[r²SCAN] YTaPt2Sn2 (space group No. 31): electron occupation of the 4d subshell per yttrium atom = 2.2, occupied Y 4d band center relative to the valence band maximum = -2.42 eV, electron occupation of the 5d subshell per tantalum atom = 3.8, occupied Ta 5d band center relative to the valence band maximum = -2.64 eV, electron occupation of the 5d subshell per platinum atom = 8.9, occupied Pt 5d band center relative to the valence band maximum = -4.07 eV
[r²SCAN] Au4SnGe2 (space group No. 12): electron occupation of the 5d subshell per gold atom = 9.6, DOS-weighted average of E − E_F over occupied Au 5d states = -4.83 eV, electron occupation of the 5s subshell per tin atom = 1.7, DOS-weighted average of E − E_F over occupied Sn 5s states = -6.97 eV, electron occupation of the 5p subshell per tin atom = 2.5, DOS-weighted average of E − E_F over occupied Sn 5p states = -3.41 eV
[r²SCAN] Sr2ZnIrO6 (space group I4/m): electron occupation of the 3d subshell per zinc atom = 9.9, occupied Zn 3d band center relative to the valence band maximum = -5.04 eV, electron occupation of the 5d subshell per iridium atom = 6.0, occupied Ir 5d band center relative to the valence band maximum = -5.24 eV, electron occupation of the 2p subshell per oxygen atom = 5.1, occupied O 2p band center relative to the valence band maximum = -2.98 eV
[r²SCAN] Pd3BiTe (space group P2/m): electron occupation of the 4d subshell per palladium atom = 9.3, DOS-weighted average of E − E_F over occupied Pd 4d states = -3.05 eV, electron occupation of the 6s subshell per bismuth atom = 1.8, DOS-weighted average of E − E_F over occupied Bi 6s states = -11.30 eV, electron occupation of the 6p subshell per bismuth atom = 3.0, DOS-weighted average of E − E_F over occupied Bi 6p states = -3.58 eV
[r²SCAN] MgZn6Ga6 (space group No. 191): electron occupation of the 3d subshell per zinc atom = 10, DOS-weighted average of E − E_F over occupied Zn 3d states = -8.16 eV, electron occupation of the 4s subshell per gallium atom = 1.5, DOS-weighted average of E − E_F over occupied Ga 4s states = -6.02 eV, electron occupation of the 4p subshell per gallium atom = 2.6, DOS-weighted average of E − E_F over occupied Ga 4p states = -4.08 eV
[r2SCAN+rVV10] AgTe (space group Pnma): electron occupation of the 4d subshell per silver atom = 9.9, occupied Ag 4d band center relative to the valence band maximum = -4.25 eV, electron occupation of the 5s subshell per tellurium atom = 1.9, occupied Te 5s band center relative to the valence band maximum = -11.39 eV, electron occupation of the 5p subshell per tellurium atom = 4.4, occupied Te 5p band center relative to the valence band maximum = -3.00 eV
[r²SCAN] BaPt2P2 (space group No. 139): electron occupation of the 5p subshell per barium atom = 6.0, DOS-weighted average of E − E_F over occupied Ba 5p states = -13.50 eV, electron occupation of the 5d subshell per platinum atom = 8.9, DOS-weighted average of E − E_F over occupied Pt 5d states = -4.03 eV, electron occupation of the 3p subshell per phosphorus atom = 3.8, DOS-weighted average of E − E_F over occupied P 3p states = -4.32 eV
[r²SCAN] CuFeIO6 (space group No. 7): electron occupation of the 3d subshell per copper atom = 9.2, occupied Cu 3d band center relative to the valence band maximum = -2.49 eV, electron occupation of the 3d subshell per iron atom = 5.7, occupied Fe 3d band center relative to the valence band maximum = -4.80 eV, electron occupation of the 5p subshell per iodine atom = 1.5, occupied I 5p band center relative to the valence band maximum = -7.74 eV
[r²SCAN] Y2Ti3Sn4 (space group No. 62): electron occupation of the 5p subshell per tin atom = 3.1, DOS-weighted average of E − E_F over occupied Sn 5p states = -2.56 eV
[r²SCAN] CaAg4Al4 (space group No. 87): electron occupation of the 4d subshell per silver atom = 9.8, DOS-weighted average of E − E_F over occupied Ag 4d states = -5.94 eV, electron occupation of the 3p subshell per aluminum atom = 2.6, DOS-weighted average of E − E_F over occupied Al 3p states = -3.58 eV
[r²SCAN] Y3Ni4Cu2 (space group No. 12): electron occupation of the 4d subshell per yttrium atom = 2.2, DOS-weighted average of E − E_F over occupied Y 4d states = -2.32 eV, electron occupation of the 3d subshell per nickel atom = 8.9, DOS-weighted average of E − E_F over occupied Ni 3d states = -1.84 eV, electron occupation of the 3d subshell per copper atom = 9.7, DOS-weighted average of E − E_F over occupied Cu 3d states = -3.21 eV
[r²SCAN] Ca2MnNi3Ge4 (space group P-4m2): electron occupation of the 4p subshell per germanium atom = 3.3, DOS-weighted average of E − E_F over occupied Ge 4p states = -3.11 eV
[r2SCAN+U] Li4FeSi2O7 (space group Cc): electron occupation of the 3d subshell per iron atom = 6.2, occupied Fe 3d band center relative to the valence band maximum = -3.38 eV, electron occupation of the 3p subshell per silicon atom = 0.9, occupied Si 3p band center relative to the valence band maximum = -5.74 eV, electron occupation of the 2p subshell per oxygen atom = 5.2, occupied O 2p band center relative to the valence band maximum = -4.14 eV
[r²SCAN] PbTiO3 (space group No. 74): electron occupation of the 6s subshell per lead atom = 1.9, occupied Pb 6s band center relative to the valence band maximum = -5.66 eV, electron occupation of the 6p subshell per lead atom = 0.8, occupied Pb 6p band center relative to the valence band maximum = -3.71 eV, electron occupation of the 3d subshell per titanium atom = 1.9, occupied Ti 3d band center relative to the valence band maximum = -3.76 eV
[r2SCAN+rVV10] Y4PdTeSe2 (space group No. 10): electron occupation of the 5p subshell per tellurium atom = 4.5, DOS-weighted average of E − E_F over occupied Te 5p states = -4.32 eV, electron occupation of the 4p subshell per selenium atom = 4.6, DOS-weighted average of E − E_F over occupied Se 4p states = -4.81 eV
[r²SCAN] Hf3Mn2Ga6 (space group Pmmn): electron occupation of the 5d subshell per hafnium atom = 3.2, DOS-weighted average of E − E_F over occupied Hf 5d states = -2.39 eV, electron occupation of the 3d subshell per manganese atom = 5.7, DOS-weighted average of E − E_F over occupied Mn 3d states = -2.69 eV, electron occupation of the 4s subshell per gallium atom = 1.1, DOS-weighted average of E − E_F over occupied Ga 4s states = -6.91 eV
[r2SCAN+U+rVV10] Na2MnAuBr6 (space group No. 1): electron occupation of the 3d subshell per manganese atom = 5.2, occupied Mn 3d band center relative to the valence band maximum = -3.91 eV, electron occupation of the 5d subshell per gold atom = 9.6, occupied Au 5d band center relative to the valence band maximum = -2.19 eV, electron occupation of the 4p subshell per bromine atom = 5.5, occupied Br 4p band center relative to the valence band maximum = -2.09 eV
[r2SCAN+rVV10] Ca4CeTh3As8 (space group R-3m): electron occupation of the 4s subshell per arsenic atom = 1.6, occupied As 4s band center relative to the valence band maximum = -9.45 eV, electron occupation of the 4p subshell per arsenic atom = 4.1, occupied As 4p band center relative to the valence band maximum = -1.42 eV
[r²SCAN] Ho2CdGe2 (space group No. 127): electron occupation of the 5d subshell per holmium atom = 2.3, DOS-weighted average of E − E_F over occupied Ho 5d states = -2.45 eV, electron occupation of the 4d subshell per cadmium atom = 9.9, DOS-weighted average of E − E_F over occupied Cd 4d states = -9.24 eV, electron occupation of the 4s subshell per germanium atom = 1.4, DOS-weighted average of E − E_F over occupied Ge 4s states = -9.02 eV
[r2SCAN+rVV10] C12H10BiCl3N2 (space group No. 2): electron occupation of the 6s subshell per bismuth atom = 2.0, occupied Bi 6s band center relative to the valence band maximum = -8.68 eV, electron occupation of the 6p subshell per bismuth atom = 1.5, occupied Bi 6p band center relative to the valence band maximum = -3.09 eV, electron occupation of the 3p subshell per chlorine atom = 5.5, occupied Cl 3p band center relative to the valence band maximum = -1.61 eV
[r²SCAN] InGaRhS4 (space group Imma): electron occupation of the 4d subshell per rhodium atom = 7.9, DOS-weighted average of E − E_F over occupied Rh 4d states = -3.08 eV, electron occupation of the 3p subshell per sulfur atom = 4.5, DOS-weighted average of E − E_F over occupied S 3p states = -4.39 eV
[r2SCAN+rVV10] RbMo2O2F9 (space group No. 13): electron occupation of the 2p subshell per fluorine atom = 5.5, occupied F 2p band center relative to the valence band maximum = -1.82 eV
[r²SCAN] body-centered cubic Rb: electron occupation of the 4p subshell per rubidium atom = 6.0, DOS-weighted average of E − E_F over occupied Rb 4p states = -13.67 eV
[r²SCAN] KInAs2O7 (space group P-1): electron occupation of the 4s subshell per arsenic atom = 0.5, occupied As 4s band center relative to the valence band maximum = -8.24 eV, electron occupation of the 4p subshell per arsenic atom = 1.2, occupied As 4p band center relative to the valence band maximum = -4.36 eV, electron occupation of the 2p subshell per oxygen atom = 4.9, occupied O 2p band center relative to the valence band maximum = -2.02 eV